Simulation summary

Co2Fe3Ti (Cmmm), -1% (010) biaxial strain / PET-OMat-S (machine-learned potential) / V/N 11.9 Å^3/atom